Computed values

Task: estimate the PBEsol result for Au2SiSb [#160].
Answer: ρ × λ (directional average) 9.307 10⁻¹⁶ Ω m², basal-plane ρλ 8.856 10⁻¹⁶ Ω m², c-axis resistivity–mean free path product 10.36 10⁻¹⁶ Ω m², Poisson's ratio (Voigt–Reuss–Hill average) 0.439, polycrystalline longitudinal elastic wave velocity vl 3.301 km s⁻¹ and speed of sound (shear waves, polycrystal) 1.092 km s⁻¹

Q: What does PBEsol give for RhZn2In [I-4m2]?
A: The ρ × λ (directional average) is 13.61 10⁻¹⁶ Ω m², the basal-plane ρλ is 11.94 10⁻¹⁶ Ω m², the c-axis resistivity–mean free path product is 18.90 10⁻¹⁶ Ω m² and the Poisson's ratio (Voigt–Reuss–Hill average) is 0.329.

Task: estimate the optPBE-vdW result for MgScNi [#107].
Answer: ρ × λ (directional average) 12.49 10⁻¹⁶ Ω m², basal-plane ρλ 14.44 10⁻¹⁶ Ω m², c-axis resistivity–mean free path product 9.848 10⁻¹⁶ Ω m², Poisson's ratio (Voigt–Reuss–Hill average) 0.279, polycrystalline longitudinal elastic wave velocity vl 5.209 km s⁻¹ and speed of sound (shear waves, polycrystal) 2.883 km s⁻¹

Q: What does PBEsol give for NiZn3 [#139] (with the lattice vectors of NiAu3)?
A: The ρ × λ (directional average) is 9.197 10⁻¹⁶ Ω m², the basal-plane ρλ is 8.838 10⁻¹⁶ Ω m² and the c-axis resistivity–mean free path product is 10.01 10⁻¹⁶ Ω m².

Task: estimate the PBEsol result for La2SbTe [#160].
Answer: ρ × λ (directional average) 23.65 10⁻¹⁶ Ω m², basal-plane ρλ 20.14 10⁻¹⁶ Ω m², c-axis resistivity–mean free path product 36.31 10⁻¹⁶ Ω m², Poisson's ratio (Voigt–Reuss–Hill average) 0.295, polycrystalline longitudinal elastic wave velocity vl 3.771 km s⁻¹ and speed of sound (shear waves, polycrystal) 2.033 km s⁻¹

Task: estimate the PBEsol result for AuCu2Zn [I4/mmm].
Answer: ρ × λ (directional average) 7.585 10⁻¹⁶ Ω m², basal-plane ρλ 7.851 10⁻¹⁶ Ω m², c-axis resistivity–mean free path product 7.103 10⁻¹⁶ Ω m², Poisson's ratio (Voigt–Reuss–Hill average) 0.386, polycrystalline longitudinal elastic wave velocity vl 4.123 km s⁻¹ and speed of sound (shear waves, polycrystal) 1.776 km s⁻¹

Q: What does PBEsol give for CdPtNiZn [#119]?
A: The ρ × λ (directional average) is 10.13 10⁻¹⁶ Ω m², the basal-plane ρλ is 12.45 10⁻¹⁶ Ω m², the c-axis resistivity–mean free path product is 7.374 10⁻¹⁶ Ω m², the Poisson's ratio (Voigt–Reuss–Hill average) is 0.374, the polycrystalline longitudinal elastic wave velocity vl is 4.253 km s⁻¹ and the speed of sound (shear waves, polycrystal) is 1.909 km s⁻¹.

Task: estimate the PBEsol result for BaZn2Al [#166].
Answer: ρ × λ (directional average) 12.74 10⁻¹⁶ Ω m², basal-plane ρλ 11.01 10⁻¹⁶ Ω m², c-axis resistivity–mean free path product 18.62 10⁻¹⁶ Ω m², Poisson's ratio (Voigt–Reuss–Hill average) 0.289, polycrystalline longitudinal elastic wave velocity vl 3.816 km s⁻¹ and speed of sound (shear waves, polycrystal) 2.080 km s⁻¹

Q: What does PBEsol give for LaTi2Ga2 [I4/mmm] (on the lattice of LaSc2Ga2)?
A: The ρ × λ (directional average) is 17.11 10⁻¹⁶ Ω m², the basal-plane ρλ is 19.19 10⁻¹⁶ Ω m² and the c-axis resistivity–mean free path product is 14.06 10⁻¹⁶ Ω m².

Q: What does PBEsol give for LaZnAuAg [#160]?
A: The ρ × λ (directional average) is 11.59 10⁻¹⁶ Ω m², the basal-plane ρλ is 9.188 10⁻¹⁶ Ω m², the c-axis resistivity–mean free path product is 24.33 10⁻¹⁶ Ω m², the Poisson's ratio (Voigt–Reuss–Hill average) is 0.386, the polycrystalline longitudinal elastic wave velocity vl is 3.244 km s⁻¹ and the speed of sound (shear waves, polycrystal) is 1.397 km s⁻¹.

Q: What does PBEsol give for Cu2NiSn [#123]?
A: The ρ × λ (directional average) is 7.725 10⁻¹⁶ Ω m², the basal-plane ρλ is 7.370 10⁻¹⁶ Ω m², the c-axis resistivity–mean free path product is 8.550 10⁻¹⁶ Ω m², the Poisson's ratio (Voigt–Reuss–Hill average) is 0.341, the polycrystalline longitudinal elastic wave velocity vl is 4.866 km s⁻¹ and the speed of sound (shear waves, polycrystal) is 2.393 km s⁻¹.

Task: estimate the PBEsol result for CuSnTe2 [#166].
Answer: ρ × λ (directional average) 13.59 10⁻¹⁶ Ω m², basal-plane ρλ 13.78 10⁻¹⁶ Ω m², c-axis resistivity–mean free path product 13.24 10⁻¹⁶ Ω m², Poisson's ratio (Voigt–Reuss–Hill average) 0.322, polycrystalline longitudinal elastic wave velocity vl 3.694 km s⁻¹ and speed of sound (shear waves, polycrystal) 1.895 km s⁻¹

Task: estimate the PBEsol result for WPtAl2 [#123].
Answer: ρ × λ (directional average) 8.787 10⁻¹⁶ Ω m², basal-plane ρλ 9.686 10⁻¹⁶ Ω m², c-axis resistivity–mean free path product 7.411 10⁻¹⁶ Ω m², Poisson's ratio (Voigt–Reuss–Hill average) 0.314, polycrystalline longitudinal elastic wave velocity vl 5.068 km s⁻¹ and speed of sound (shear waves, polycrystal) 2.639 km s⁻¹

Task: estimate the PBEsol result for Mg2NiCu [P4/mmm].
Answer: ρ × λ (directional average) 8.181 10⁻¹⁶ Ω m², basal-plane ρλ 7.878 10⁻¹⁶ Ω m², c-axis resistivity–mean free path product 8.864 10⁻¹⁶ Ω m² and Poisson's ratio (Voigt–Reuss–Hill average) 0.316

Q: What does PBEsol give for WIr2Ga [P4/mmm]?
A: The ρ × λ (directional average) is 10.51 10⁻¹⁶ Ω m², the basal-plane ρλ is 10.41 10⁻¹⁶ Ω m², the c-axis resistivity–mean free path product is 10.72 10⁻¹⁶ Ω m², the Poisson's ratio (Voigt–Reuss–Hill average) is 0.300, the polycrystalline longitudinal elastic wave velocity vl is 5.011 km s⁻¹ and the speed of sound (shear waves, polycrystal) is 2.676 km s⁻¹.

Q: What does PBEsol give for Mg2PtPd [#139]?
A: The ρ × λ (directional average) is 12.14 10⁻¹⁶ Ω m², the basal-plane ρλ is 14.68 10⁻¹⁶ Ω m², the c-axis resistivity–mean free path product is 9.023 10⁻¹⁶ Ω m², the Poisson's ratio (Voigt–Reuss–Hill average) is 0.316, the polycrystalline longitudinal elastic wave velocity vl is 4.463 km s⁻¹ and the speed of sound (shear waves, polycrystal) is 2.313 km s⁻¹.

Task: estimate the PBEsol result for InRh2Si [#123].
Answer: ρ × λ (directional average) 14.18 10⁻¹⁶ Ω m², basal-plane ρλ 15.86 10⁻¹⁶ Ω m², c-axis resistivity–mean free path product 11.70 10⁻¹⁶ Ω m², Poisson's ratio (Voigt–Reuss–Hill average) 0.362, polycrystalline longitudinal elastic wave velocity vl 5.200 km s⁻¹ and speed of sound (shear waves, polycrystal) 2.420 km s⁻¹

Q: What does PBEsol give for Pt2MgGa [P4/mmm]?
A: The ρ × λ (directional average) is 12.82 10⁻¹⁶ Ω m², the basal-plane ρλ is 13.35 10⁻¹⁶ Ω m², the c-axis resistivity–mean free path product is 11.87 10⁻¹⁶ Ω m², the Poisson's ratio (Voigt–Reuss–Hill average) is 0.336, the polycrystalline longitudinal elastic wave velocity vl is 4.205 km s⁻¹ and the speed of sound (shear waves, polycrystal) is 2.089 km s⁻¹.

Q: What does PBEsol give for Ni2CuAl [#123]?
A: The ρ × λ (directional average) is 18.73 10⁻¹⁶ Ω m², the basal-plane ρλ is 24.04 10⁻¹⁶ Ω m², the c-axis resistivity–mean free path product is 12.99 10⁻¹⁶ Ω m², the Poisson's ratio (Voigt–Reuss–Hill average) is 0.292, the polycrystalline longitudinal elastic wave velocity vl is 6.338 km s⁻¹ and the speed of sound (shear waves, polycrystal) is 3.435 km s⁻¹.

Task: estimate the PBEsol result for PdCuIn2 [#123].
Answer: ρ × λ (directional average) 11.35 10⁻¹⁶ Ω m², basal-plane ρλ 11.66 10⁻¹⁶ Ω m², c-axis resistivity–mean free path product 10.79 10⁻¹⁶ Ω m², Poisson's ratio (Voigt–Reuss–Hill average) 0.396, polycrystalline longitudinal elastic wave velocity vl 3.880 km s⁻¹ and speed of sound (shear waves, polycrystal) 1.609 km s⁻¹

Q: What does PBEsol give for Hf2RuZn [#123]?
A: The ρ × λ (directional average) is 24.07 10⁻¹⁶ Ω m², the basal-plane ρλ is 26.54 10⁻¹⁶ Ω m², the c-axis resistivity–mean free path product is 20.31 10⁻¹⁶ Ω m², the Poisson's ratio (Voigt–Reuss–Hill average) is 0.307, the polycrystalline longitudinal elastic wave velocity vl is 4.459 km s⁻¹ and the speed of sound (shear waves, polycrystal) is 2.353 km s⁻¹.

Q: What does PBEsol give for HfScCu [#107]?
A: The ρ × λ (directional average) is 10.29 10⁻¹⁶ Ω m², the basal-plane ρλ is 8.091 10⁻¹⁶ Ω m², the c-axis resistivity–mean free path product is 22.49 10⁻¹⁶ Ω m², the Poisson's ratio (Voigt–Reuss–Hill average) is 0.308, the polycrystalline longitudinal elastic wave velocity vl is 4.204 km s⁻¹ and the speed of sound (shear waves, polycrystal) is 2.216 km s⁻¹.

Q: What does PBEsol give for TiZn2Sb [#119]?
A: The ρ × λ (directional average) is 16.08 10⁻¹⁶ Ω m², the basal-plane ρλ is 14.57 10⁻¹⁶ Ω m², the c-axis resistivity–mean free path product is 20.26 10⁻¹⁶ Ω m², the Poisson's ratio (Voigt–Reuss–Hill average) is 0.242, the polycrystalline longitudinal elastic wave velocity vl is 5.041 km s⁻¹ and the speed of sound (shear waves, polycrystal) is 2.940 km s⁻¹.

Q: What does PBEsol give for ZrAuZn [P63/mmc]?
A: The ρ × λ (directional average) is 11.27 10⁻¹⁶ Ω m², the basal-plane ρλ is 25.00 10⁻¹⁶ Ω m², the c-axis resistivity–mean free path product is 5.374 10⁻¹⁶ Ω m², the Poisson's ratio (Voigt–Reuss–Hill average) is 0.322, the polycrystalline longitudinal elastic wave velocity vl is 4.303 km s⁻¹ and the speed of sound (shear waves, polycrystal) is 2.203 km s⁻¹.